First-principles data

## the reaction CH3NH* → CH3N* + H* on N-terminated ε-TaN(10-11)
rev-vdW-DF2 results
remark: this method missed its lab check
reaction barrier measured from the adsorbed reactant: 0.81 eV

## gaseous AlCl2(AsH3)⁺, singlet, cation of: (arsine)dichloroaluminium
ωB97X-D3(BJ) results
Al Hirshfeld charge: 0.61 e
per-atom Cl Hirshfeld charge: -0.09 e
Hirshfeld charge on the arsine ligand: 0.57 e

## gas-phase reaction GaMe2(OEt) → GaMe2 + OEt
CCSD(T)//PBE0-D3(BJ) results
remark: not checked against measurements
DH_298 (bond dissociation enthalpy): 410.8 kJ/mol

## gaseous GaCl3(C2H4)⁻, doublet, anion of: trichloro(ethylene)gallium
ωB97X-D3(BJ) results
distance from central Ga to ligand Cl: 2.221 Å
shortest central atom–ligand distance d(Ga–C): 2.010 Å
maximum centre-to-ligand Ga–C distance: 2.864 Å
smallest C2H4-Ga-Cl angle: 102 degrees
largest C2H4-Ga-Cl angle: 128 degrees
angle between two Ga–Cl bonds: 108 degrees

## C in Fd-3m, under a constant hydrostatic tension of 2 GPa, in shear on (111) along [11-2], other stresses relaxed, stress and strain counted from the hydrostatic state
HSE06 on r2SCAN geometries results
remark: on a coarse k-mesh that may miss the band edges
E<sub>g</sub> at the highest stress reached with r2SCAN: 0.00 eV

## a Ge dangling bond (backed by three Si) near the interface of SiO2 on relaxed Si0.75Ge0.25(001), 0.5 Å into the Si0.75Ge0.25 from interface 2, total charge 0, reaction: Ge• + H2 → Ge-H + H
RPBE results
remark: one path at one site in one model; the released atom ends up bonded, not free; the same calculation in HSE06 missed its lab check
TS energy referenced to the separated reactants, neutral dangling bond and gas-phase H<sub>2</sub>: 1.20 eV
relative energy of the final state (zero: separated neutral dangling bond and H<sub>2</sub> gas molecule): 0.46 eV
ΔE<sub>rxn</sub> (separated reactants → separated products): 1.50 eV

## SiI<sub>3</sub>OCH<sub>3</sub>* dissociation to CH<sub>3</sub>O* + SiI<sub>3</sub>* on TaSi<sub>2</sub>(10-12)-Si
rev-vdW-DF2 results
remark: this method missed its lab check; the path may rise further; only an estimate, as no saddle converged; further bonds break past the saddle
reaction barrier measured from the adsorbed reactant: 0.36 eV
transition-state energy relative to the gas-phase reactant: -0.35 eV

## Si(111) with one H on each top Si atom, etch step (*Si)3SiH + Br2(g) → (*Si)2SiHBr + *SiBr (Br2 breaking the Si-Si back bond), surface unit cell of 1.15 nm²
r2SCAN+rVV10 results
remark: not checked against measurements
binding energy of the reactant on the surface before reaction (negative if bound): -0.30 eV

## the reaction CCCC* → CCC* + C* on Ru/Si-terminated CsCl-type RuSi(110)
rev-vdW-DF2 results
remark: not checked against measurements; the surface itself rearranges
reaction energy at infinite separation of the adsorbed species: 0.10 eV

## otherwise bare Si(001)-(2×1), reaction SiH2Cl* → SiHCl* + H* (decomposition of an adsorbed fragment; the group's H moves to a surface Si atom that is three or more bonds from its site, and its Si atom bonds to a surface Si atom that is two bonds from its site) at the two atoms of one dimer (Ge-SiH2Cl and Ge-Cl), surface cell area 2.36 nm²
r2SCAN+rVV10 results
remark: this method missed its lab check on barriers; a lower path may exist; other bonds change too
E<sub>act</sub>: 1.51 eV
E<sub>a</sub>,rev: 2.42 eV

## SiMe3(OMe) adsorbed on amorphous SiO2 with 2.1 OSiMe3 and 2.1 OH per nm², 0.69 intact molecules per nm²
HSE06-D3//r2SCAN+rVV10 results
remark: not checked against measurements; one small patch, and a learned potential made the glass
adsorption energy E<sub>ads</sub> (negative = exothermic): -0.90 eV

## bare Ru(0001) surface, band of the C-C stretch of CH3 bonded to C (mixed with the skeletal bend at Ru bonded to C and 9 Ru; one mode per cell) at the reacting site before the step Et* + H* → C2H6 (earlier: C2H6 dissociates at a bond to H), 1.0 nm² supercell
r2SCAN+rVV10 results
remark: such values missed their lab check in r2SCAN+rVV10
ν̃_harm: 975 cm-1

## electron-impact ion-pair formation of C⁺ and H⁻ from gas-phase CH
r2SCAN-D4//ωB97X-D3(BJ) results
remark: not checked against measurements
thermodynamic energy threshold E<sub>thr</sub> at 0 K: 14.32 eV

## polar orthorhombic (Pca21) Hf0.5Zr0.5O2 with Mg on 3.12% of the cation sites and compensating vacancies on 1.56% of the O sites, (111) film at +2% biaxial strain, one quasi-random Zr16Hf15MgO63 cell, single domain, axis 1 the long one and 3 along the polarization as counted from fluorite
r2SCAN+rVV10 results
remark: not checked against measurements
C44: 77 GPa
C55: 64 GPa
C66: 103 GPa

## pristine (100) surface of TiN, reaction WF6 → WF6* (between the inhibitors) at a full inhibitor layer of butanethiol (bound by BuSH → C4H9S* + ½ H2; 5.6 per nm²), less one molecule per cell,, 1.78 nm² surface unit cell
optB88-vdW//r2SCAN+rVV10 results
remark: not checked against measurements; the inhibitors move aside, over an unknown barrier; the reference layer relaxed to a lower form
ΔE<sub>r</sub> for forming the adsorbed products from the non-interacting reactants: -1.55 eV

## EI fragmentation MoBr(CO)₃ + e⁻ → [CO]⁺ + MoBr(CO)₂ + 2e⁻ (gas phase)
r2SCAN-D4//ωB97X-D3(BJ) results
remark: not checked against measurements; a ground state's spin is unsure
thermodynamic energy threshold E<sub>thr</sub> at 0 K: 16.00 eV